Simulation summary

amorphous Zr2Al2O7, interstitial H, mean over sites | r2SCAN (remark: the same calculation in HSE06 failed its lab check; a learned potential made the glass) | transition level above valence band (+1/0): 3.68 eV | transition level above valence band (0/-1): 2.08 eV | transition level above valence band (+1/-1): 2.88 eV
a-InGaZnO₄, Mg at the Zn position, mean over sites | r2SCAN (remark: the same calculation in HSE06 failed its lab check; a learned potential made the glass) | transition level above valence band (+1/0): -0.14 eV
a-ZrO₂, H at the O position, mean over sites | HSE06 (remark: this method failed its lab check; a learned potential made the glass; the carrier often lies away from the defect) | transition level above valence band (+1/-1): 4.63 eV | transition level below conduction band (+1/-1): 0.58 eV
a-TeO₂, Li interstitial, mean over sites | HSE06 (remark: this method failed its lab check; a learned potential made the glass; the carrier often lies away from the defect) | transition level above valence band (+1/0): 2.91 eV | transition level below conduction band (+1/0): 1.01 eV
amorphous Ta2O5, interstitial Cu, mean over sites | r2SCAN (remark: the same calculation in HSE06 failed its lab check; a learned potential made the glass) | transition level above valence band (+3/+2): 0.37 eV | transition level above valence band (+2/+1): 1.64 eV | transition level above valence band (+1/0): 3.62 eV | transition level above valence band (0/-1): 3.54 eV | transition level above valence band (+1/-1): 3.58 eV
a-SiN₁.₃₃₃, Ca at the Si position, mean over sites | HSE06 (remark: this method failed its lab check in oxides; a learned potential made the glass; the carrier often lies away from the defect) | transition level above valence band (0/-2): 1.37 eV | transition level below conduction band (0/-2): 2.84 eV
a-HfO₂, Lu at the Hf position, mean over sites | HSE06 (remark: this method failed its lab check; a learned potential made the glass) | transition level above valence band (0/-1): 0.92 eV | transition level below conduction band (0/-1): 4.69 eV
a-TiO₂, Zn at the Ti position, mean over sites | HSE06 (remark: this method failed its lab check; a learned potential made the glass) | transition level above valence band (0/-1): 2.39 eV | transition level below conduction band (0/-1): 1.85 eV | transition level above valence band (-1/-2): 1.31 eV | transition level below conduction band (-1/-2): 2.93 eV | transition level above valence band (0/-2): 1.85 eV | transition level below conduction band (0/-2): 2.39 eV
a-Si₂N₂O, Fe interstitial, mean over sites | HSE06 (remark: this method failed its lab check in oxides; a learned potential made the glass) | transition level above valence band (+2/+1): 1.62 eV | transition level below conduction band (+2/+1): 3.06 eV | transition level above valence band (+1/0): 2.43 eV | transition level below conduction band (+1/0): 2.25 eV | transition level above valence band (+2/0): 2.03 eV | transition level below conduction band (+2/0): 2.66 eV
a-La₂Si₂O₇, Re at the Si position, mean over sites | r2SCAN (remark: the same calculation in HSE06 failed its lab check; a learned potential made the glass) | transition level above valence band (+3/+2): 1.01 eV | transition level above valence band (+2/+1): 1.91 eV | transition level above valence band (+1/0): 2.46 eV | transition level above valence band (0/-1): 3.16 eV | transition level above valence band (+2/0): 2.18 eV
a-Al₂O₃, Ni interstitial, mean over sites | HSE06 (remark: this method failed its lab check; a learned potential made the glass) | transition level above valence band (+2/+1): 2.62 eV | transition level below conduction band (+2/+1): 2.85 eV | transition level above valence band (+1/0): 4.34 eV | transition level below conduction band (+1/0): 1.12 eV
a-HfSiO₄, S at the O position, mean over sites | HSE06 (remark: this method failed its lab check; a learned potential made the glass) | transition level above valence band (+2/+1): 2.50 eV | transition level below conduction band (+2/+1): 3.44 eV | transition level above valence band (+1/0): 1.31 eV | transition level below conduction band (+1/0): 4.63 eV | transition level above valence band (0/-1): 5.46 eV | transition level below conduction band (0/-1): 0.48 eV